TlBaBr₃ [#63] was studied in r2SCAN+rVV10, where its EFG tensor eigenvalue Vzz for Tl equals -5.84 ×10²¹ V/m², its asymmetry parameter of the electric field gradient at Tl equals 0.92, its EFG tensor eigenvalue Vzz for Ba equals 3.41 ×10²¹ V/m², its asymmetry parameter of the electric field gradient at Ba equals 0.20, its absolute value of eQV_zz/h at the barium nucleus equals 19.4 MHz and its highest pure quadrupole resonance frequency of barium equals 9.78 MHz.
TeO₂ [#43] was studied in r2SCAN, where its electron effective mass equals 0.70 m_0.
Within r2SCAN, CsLa₃F₁₀ [#225] is found to have a shear modulus G of 32.8 GPa, a modulus of elasticity of 85.9 GPa, a Poisson's ratio (μ) of 0.31, a mass density of 5.15 g/cc, a K of 75.5 GPa and an elastic anisotropy index Aᵁ of 0.08.
CsAu3Si [C2/m] was studied in r2SCAN, where its colour parameter L* equals 68, its CIELAB a* (+ red, − green) equals -1, its b* equals -2 and its metric chroma C*ab equals 2.
Within r2SCAN, Zr₃PdPt₂InAl₂ [#38] is found to have a plasma energy ħω_p of 2.97 eV, a Fermi velocity vF (rms) of 4.99 ×10⁵ m/s, a bulk resistivity × electron mean free path of 28.3 ×10⁻¹⁶ Ω m², a minimum plasma frequency of 0.88 eV, a plasma frequency along the direction where it is highest of 4.98 eV and a resistivity–mean free path product along the best axis of 10.1 ×10⁻¹⁶ Ω m².
Within r2SCAN shifted to the HSE06 gap, CsVOF₄ [#62] is found to have a na(589 nm) of 1.70, a real part of the refractive index for E ∥ b at 589 nm of 1.61 and a refractive index at 589 nm for light polarized along c of 1.65.
Within r2SCAN, Rh5Ir7 [C2/m] is found to have an imaginary part of the interband dielectric function at 0.5 eV of 168, an imaginary part of the interband dielectric function at 0.75 eV of 100, an imaginary part of the interband dielectric function at 1 eV of 83, an imaginary part of the interband dielectric function at 1.25 eV of 76, an imaginary part of the interband dielectric function at 1.5 eV of 63 and an imaginary part of the interband dielectric function at 2 eV of 32.
Within r2SCAN, SrCu₂Zn₁₀ [#69] is found to have a maximum ρλ over the transport axes of 12.7 ×10⁻¹⁶ Ω m².